ordered Zr0.5Ti2.5N2O3 [Cm], +1% biaxial strain in the (001) plane, other dimensions held
functional: DFT (PBEsol)
calculated Eg: 1.58 eV

zinc-blende Si0.5Ge0.5
functional: GFN1-xTB (tight binding)
calculated minimum direct band gap: 1.857 eV